First-principles data

Mo(110) surface with a 1/2 ML (2×1) oxygen overlayer in threefold sites, surface O atom (bonded to 3 Mo, and to Hf of the adsorbate; 0.1 Å above the adsorbate-free surface's top heavy atom; one of 2 alike) beside intact adsorbed Hf(OMe)4, areal coverage of 0.89 per square nanometer by r2SCAN+rVV10 -> length of the shortest oxygen–molybdenum bond 2.04 Å, longest O–Mo bond 2.17 Å, d(O–Hf_ads) 2.23 Å